Relaxed structures from a DFT study of the reaction Cl* + SiH3* → SiH3Cl (ligand's removal by a reducing agent's fragment; following SiH3Cl → SiH3* + Cl*; the grafted Si is bonded to three W of the surface) on bare W(110)

They can include metastable forms and reference structures, such as a clean host or a free molecule. Learned potentials proposed many of the starting structures, and made any amorphous part.

A slab (ClH3SiW64), relaxed in r2SCAN+rVV10 with the first 32 atoms held:
69
Lattice="10.9511 0 0 -3.6504 10.3248 0 0 0 22.5" pbc="T T F"
W 0.913 1.291 6
W 3.65 1.291 6
W 6.388 1.291 6
W 9.126 1.291 6
W 0 3.872 6
W 2.738 3.872 6
W 5.475 3.872 6
W 8.213 3.872 6
W -0.913 6.453 6
W 1.825 6.453 6
W 4.563 6.453 6
W 7.301 6.453 6
W -1.825 9.034 6
W 0.913 9.034 6
W 3.65 9.034 6
W 6.388 9.034 6
W 0 0 8.235
W 2.738 0 8.235
W 5.476 0 8.235
W 8.213 0 8.235
W -0.913 2.581 8.235
W 1.825 2.581 8.235
W 4.563 2.581 8.235
W 7.301 2.581 8.235
W -1.825 5.162 8.235
W 0.913 5.162 8.235
W 3.65 5.162 8.235
W 6.388 5.162 8.235
W -2.738 7.744 8.235
W 0 7.744 8.235
W 2.738 7.744 8.235
W 5.475 7.744 8.235
W 3.64 1.272 10.449
W 0.898 1.294 10.489
W 6.375 1.301 10.485
W 9.108 1.294 10.474
W 0.001 3.875 10.493
W 2.738 3.862 10.489
W 5.467 3.881 10.467
W 8.213 3.871 10.486
W -0.902 6.45 10.478
W 1.838 6.456 10.477
W 4.577 6.465 10.474
W 7.322 6.468 10.451
W -1.821 9.039 10.473
W 0.916 9.03 10.472
W 3.647 9.04 10.476
W 6.385 9.04 10.484
W 8.208 0.024 12.639
W 1.858 2.532 12.642
W 6.412 5.194 12.65
W 9.083 5.191 12.648
W -0.008 7.725 12.637
W 8.2 7.733 12.63
W 2.721 7.758 12.647
W 5.453 7.758 12.64
W -0.925 10.316 12.618
W 1.831 10.307 12.638
W 7.294 10.305 12.635
W 4.549 2.544 12.679
W 7.324 2.604 12.674
W 9.989 2.585 12.68
W 0.897 5.191 12.688
W 3.617 5.215 12.715
H 4.517 2.602 14.51
Si 5.119 4.197 14.524
H 3.586 5.085 14.538
Cl 0.567 3.463 14.554
H 5.249 4.206 16.001

A slab (ClH3SiW64), relaxed in r2SCAN+rVV10 with the first 32 atoms held:
69
Lattice="10.9511 0 0 -3.6504 10.3248 0 0 0 22.5" pbc="T T F"
W 0.913 1.291 6
W 3.65 1.291 6
W 6.388 1.291 6
W 9.126 1.291 6
W 0 3.872 6
W 2.738 3.872 6
W 5.475 3.872 6
W 8.213 3.872 6
W -0.913 6.453 6
W 1.825 6.453 6
W 4.563 6.453 6
W 7.301 6.453 6
W -1.825 9.034 6
W 0.913 9.034 6
W 3.65 9.034 6
W 6.388 9.034 6
W 0 0 8.235
W 2.738 0 8.235
W 5.476 0 8.235
W 8.213 0 8.235
W -0.913 2.581 8.235
W 1.825 2.581 8.235
W 4.563 2.581 8.235
W 7.301 2.581 8.235
W -1.825 5.162 8.235
W 0.913 5.162 8.235
W 3.65 5.162 8.235
W 6.388 5.162 8.235
W -2.738 7.744 8.235
W 0 7.744 8.235
W 2.738 7.744 8.235
W 5.475 7.744 8.235
W 0.906 1.273 10.447
W 4.58 6.466 10.447
W 3.648 1.296 10.493
W 6.38 1.297 10.497
W 9.115 1.296 10.485
W 0.008 3.86 10.481
W 2.734 3.883 10.471
W 5.479 3.87 10.49
W 8.223 3.879 10.463
W -0.899 6.445 10.487
W 1.839 6.46 10.476
W 7.306 6.454 10.476
W -1.823 9.028 10.473
W 0.911 9.025 10.464
W 3.642 9.04 10.487
W 6.388 9.039 10.48
W 10.009 2.574 12.625
W 3.691 5.193 12.645
W 6.398 5.168 12.636
W 9.116 5.155 12.644
W -2.735 7.733 12.64
W 5.464 7.726 12.63
W -0.002 7.762 12.644
W 2.732 7.762 12.643
W -0.915 10.3 12.63
W 4.609 10.282 12.647
W 7.298 10.32 12.622
W 1.817 2.529 12.679
W 4.523 2.628 12.702
W 7.313 2.591 12.676
W 0.866 5.201 12.738
W 1.819 10.312 12.675
H 1.727 2.598 14.504
Si 2.399 4.179 14.518
Cl 5.856 1.662 14.575
H 0.865 5.063 14.559
H 2.542 4.175 15.994

A slab (ClH3SiW64), relaxed in r2SCAN+rVV10 with the first 32 atoms held:
69
Lattice="10.9511 0 0 -3.6504 10.3248 0 0 0 22.5" pbc="T T F"
W 0.913 1.291 6
W 3.65 1.291 6
W 6.388 1.291 6
W 9.126 1.291 6
W 0 3.872 6
W 2.738 3.872 6
W 5.475 3.872 6
W 8.213 3.872 6
W -0.913 6.453 6
W 1.825 6.453 6
W 4.563 6.453 6
W 7.301 6.453 6
W -1.825 9.034 6
W 0.913 9.034 6
W 3.65 9.034 6
W 6.388 9.034 6
W 0 0 8.235
W 2.738 0 8.235
W 5.476 0 8.235
W 8.213 0 8.235
W -0.913 2.581 8.235
W 1.825 2.581 8.235
W 4.563 2.581 8.235
W 7.301 2.581 8.235
W -1.825 5.162 8.235
W 0.913 5.162 8.235
W 3.65 5.162 8.235
W 6.388 5.162 8.235
W -2.738 7.744 8.235
W 0 7.744 8.235
W 2.738 7.744 8.235
W 5.475 7.744 8.235
W 0.924 1.283 10.486
W 3.653 1.296 10.468
W 6.405 1.312 10.461
W 9.128 1.291 10.471
W 0.003 3.863 10.467
W 2.736 3.872 10.477
W 5.473 3.876 10.497
W 8.208 3.878 10.492
W -0.92 6.432 10.453
W 1.817 6.463 10.484
W 4.56 6.458 10.483
W 7.293 6.464 10.471
W -1.82 9.023 10.481
W 0.907 9.048 10.474
W 3.648 9.04 10.476
W 6.386 9.04 10.472
W 5.506 0.01 12.639
W 10.941 0.002 12.645
W 10.035 2.584 12.634
W 0.919 5.144 12.643
W -1.821 5.162 12.613
W 3.594 5.214 12.644
W 5.46 7.735 12.639
W 8.188 7.74 12.619
W 4.56 10.319 12.646
W 2.692 0.036 12.732
W 7.347 2.538 12.658
W 1.825 2.607 12.65
W 4.525 2.601 12.657
W 6.373 5.191 12.681
W -0.024 7.706 12.679
W 2.748 7.76 12.676
H -0.026 7.746 14.51
Si 0.559 9.355 14.525
Cl 6.046 3.468 14.563
H -0.959 10.249 14.558
H 0.696 9.352 16.003

A slab (ClH3SiW64), relaxed in r2SCAN+rVV10 with the first 32 atoms held:
69
Lattice="10.9511 0 0 -3.6504 10.3248 0 0 0 22.5" pbc="T T F"
W 0.913 1.291 6
W 3.65 1.291 6
W 6.388 1.291 6
W 9.126 1.291 6
W 0 3.872 6
W 2.738 3.872 6
W 5.476 3.872 6
W 8.213 3.872 6
W -0.913 6.453 6
W 1.825 6.453 6
W 4.563 6.453 6
W 7.301 6.453 6
W -1.825 9.034 6
W 0.913 9.034 6
W 3.65 9.034 6
W 6.388 9.034 6
W 0 0 8.235
W 2.738 0 8.235
W 5.476 0 8.235
W 8.213 0 8.235
W -0.913 2.581 8.235
W 1.825 2.581 8.235
W 4.563 2.581 8.235
W 7.301 2.581 8.235
W -1.825 5.162 8.235
W 0.913 5.162 8.235
W 3.65 5.162 8.235
W 6.388 5.162 8.235
W -2.738 7.744 8.235
W 0 7.744 8.235
W 2.738 7.744 8.235
W 5.476 7.744 8.235
W 0.917 1.288 10.473
W 3.653 1.281 10.477
W 6.398 1.304 10.489
W 9.142 1.308 10.451
W 0.003 3.873 10.473
W 2.745 3.861 10.476
W 5.474 3.872 10.495
W 8.205 3.881 10.492
W 1.818 6.432 10.452
W -0.922 6.453 10.482
W 4.558 6.461 10.488
W 7.292 6.468 10.474
W -1.829 9.038 10.475
W 0.914 9.018 10.476
W 3.645 9.047 10.467
W 6.382 9.039 10.483
W 2.728 0.006 12.646
W 8.245 0.032 12.65
W 1.834 2.583 12.637
W 10.029 2.577 12.627
W -1.816 5.16 12.636
W 0.905 5.156 12.623
W 3.608 5.179 12.639
W -0.031 7.749 12.621
W 8.193 7.74 12.64
W -3.642 10.32 12.644
W 5.416 0.017 12.708
W 4.526 2.6 12.689
W 7.356 2.558 12.669
W 6.368 5.213 12.685
W 2.722 7.715 12.682
W 5.481 7.739 12.674
H 2.689 7.772 14.513
Si 3.294 9.376 14.524
H 1.76 10.261 14.534
Cl 6.043 3.479 14.565
H 3.409 9.388 16.003
